Compound  Space group  System  Functional  Remark  Surface energy [J/m²]
lithium iron(III) oxide  Fd-3m  (100) face  DFT (r2SCAN)  -  0.81
Zr<sub>30</sub>Ag<sub>5</sub>In<sub>12</sub>Ga  I422  (110) face  DFT (PBEsol)  -  1.62
AcAl<sub>2</sub>  Imma  (011) face  DFT (r2SCAN)  -  0.72
Na2CuBeAl3Si2  Imm2  (001) surface  DFT (r2SCAN)  -  0.28
rock-salt lead selenide  -  (100) face  DFT (r2SCAN)  -  0.25
TbNiRhAs2  P4/nmm  (103) surface, no spin  DFT (r2SCAN)  -  1.08
CoZn<sub>3</sub>  Pm-3m  (221) face  r2SCAN+rVV10  -  1.53
Mn<sub>2</sub>CoAs<sub>3</sub>  P-3m1  (01-13) face  DFT (r2SCAN)  -  0.98
Ag<sub>8</sub>PbMg<sub>16</sub>CdGa<sub>6</sub>S<sub>32</sub>  P1  (01-1) face  DFT (r2SCAN)  may be polar  0.59
Ti5TaO3  P31m  (21-31) surface  DFT (r2SCAN)  -  2.08
BaSrBiInO<sub>6</sub>  Pc  (100) face  DFT (r2SCAN)  -  1.19
BaLa<sub>2</sub>GeSe<sub>2</sub>  P-3m1  (10-12) face  r2SCAN+rVV10  -  0.63
LaPd<sub>5</sub>Hg<sub>2</sub>  I4/mmm  (116) face  DFT (r2SCAN)  -  0.96
Mn<sub>7</sub>Ni<sub>8</sub>Al<sub>5</sub>  P4/mmm  (001) face  DFT (r2SCAN)  -  2.30
Hf4Ge3  I-43d  (321) surface  DFT (r2SCAN)  -  1.94
ScCoSb  F-43m  (110) face  DFT (r2SCAN)  -  1.24
LiRuZnSb  F-43m  (221) face  r2SCAN+rVV10  -  1.04
Sc<sub>2</sub>Ta<sub>3</sub>Hg<sub>2</sub>C<sub>4</sub>  R-3m  (0001) face  DFT (r2SCAN)  -  0.81
Si<sub>2</sub>BP  I-42d  (100) face  DFT (r2SCAN)  -  1.74
Mg<sub>2</sub>Cu<sub>3</sub>Be  P6<sub>3</sub>/mmc  (0001) face  DFT (PBEsol)  -  1.58
Y7Ga16Sb  Cm  (001) surface  DFT (r2SCAN)  -  1.10
BiCu2SbSe2S2  Pmn21  (001) surface  r2SCAN+D4  -  0.29
Sc<sub>2</sub>HfCO<sub>2</sub>  P6<sub>3</sub>/mmc  (20-21) face  DFT (r2SCAN)  -  1.69
NiBe3  Fm-3m  (100) surface, no spin  DFT (r2SCAN)  -  2.36